## hexagonal NaPt<sub>3</sub>B<sub>2</sub> (P6/mmm, no. 191)
r²SCAN results
bulk modulus B<sub>0</sub>: 182 GPa

## tetragonal NaAcS<sub>2</sub> (I4<sub>1</sub>/amd, no. 141)
r²SCAN+rVV10 results
bulk modulus B<sub>0</sub>: 44 GPa

## tetragonal Cs<sub>2</sub>Cu<sub>2</sub>TiSe<sub>4</sub> (P4<sub>2</sub>/mcm, no. 132)
r²SCAN+rVV10 results
bulk modulus B<sub>0</sub>: 35 GPa

## tetragonal GdPd<sub>6</sub>Bi (P4/mmm, no. 123)
r²SCAN results
bulk modulus B<sub>0</sub>: 139 GPa